Simulation summary

When norsethite barium magnesium carbonate (R-3m, rhombohedral) is calculated with a symmetry test for piezoelectricity, the largest shear piezoelectric strain constant is 0.0 pC/N.

When KNa(IO3)2 (Pc) is calculated with r2SCAN meta-GGA, the largest shear piezoelectric strain constant is 69.4 pC/N and the maximum thickness-shear mode (TSM) coupling k² is 28.4 %.